Computed values

formula & case & functional & remark & dissociation energy at 0 K [eV] \\
\hline
gas-phase dissociation Ni(dmap)⁺ → Ni + dmap⁺ (rearranged) & dmap: 1-dimethylamino-2-propoxo & ωB97M-V//ωB97X-D3(BJ) & not checked against measurements; the double hybrid and the other functionals disagree & 1.62 \\
gas-phase dissociation BMe2(OPh)⁺ → BMe(OPh)⁺ + CH3 & - & ωB97M-V//ωB97X-D3(BJ) & not checked against measurements & 1.81 \\
gas-phase unimolecular decomposition of the TeH(NiPr$_2$) cation to the TeH cation and neutral NiPr$_2$ & - & ωB97M-V//ωB97X-D3(BJ) & not checked against measurements; the ion is at best metastable & 3.50 \\
the gas-phase dissociation LaCl3(py)⁻ → LaCl3⁻ + pyridine & py: pyridine & ωB97M-V//ωB97X-D3(BJ) & not checked against measurements & 1.46 \\
gas-phase dissociation Zr(OMe)4(NCMe)⁺ → Zr(OMe)3(NCMe) + OCH3⁺ (rearranged) & NCMe: acetonitrile & ωB97M-V//ωB97X-D3(BJ) & not checked against measurements & 3.49 \\
the gas-phase dissociation YCl3(NMe3)⁺ (in loosely held pieces) → YCl3⁺ + NMe3 & - & ωB97M-V//ωB97X-D3(BJ) & not checked against measurements & 3.36 \\
the gas-phase dissociation ScCp2Br⁻ → ScCpBr⁻ + Cp & - & ωB97M-V//ωB97X-D3(BJ) & not checked against measurements; a ground state's spin is unsure & 4.44 \\
gas-phase fragmentation of the MoCl$_5$(NiPr$_2$)⁻ anion to MoCl$_4$(NiPr$_2$)⁻ and atomic chlorine & - & ωB97M-V//ωB97X-D3(BJ) & not checked against measurements; far from the other functionals & 1.74 \\
gas-phase dissociation SePhCl⁻ → SePh⁻ + Cl & - & ωB97M-V//ωB97X-D3(BJ) & not checked against measurements & 2.02 \\
the gas-phase dissociation NbF4(NEtMe)⁻ → NbF4⁻ + NEtMe & - & ωB97M-V//ωB97X-D3(BJ) & not checked against measurements & 3.01 \\
gas-phase dissociation ZrCl3(SMe)⁺ → ZrCl3 + SMe⁺ (rearranged) & - & ωB97M-V//ωB97X-D3(BJ) & not checked against measurements & 2.17 \\
gas-phase dissociation BMe2(dmae)⁺ (in loosely held pieces) → BMe2⁺ + dmae & dmae: 2-dimethylaminoethoxo & ωB97M-V//ωB97X-D3(BJ) & not checked against measurements & 4.18 \\
the gas-phase dissociation ScCl3(py)⁺ → ScCl2(py) + Cl⁺ & py: pyridine & ωB97M-V//ωB97X-D3(BJ) & not checked against measurements & 8.44 \\
gas-phase dissociation P(NH2)(OtBu)2⁺ → P(OtBu)2⁺ + NH2 & - & ωB97M-V//ωB97X-D3(BJ) & not checked against measurements & 2.01 \\
gas-phase dissociation As(NH2)(OtBu)2⁺ → As(NH2)(OtBu) + OtBu⁺ (rearranged) & - & ωB97M-V//ωB97X-D3(BJ) & not checked against measurements & 0.95 \\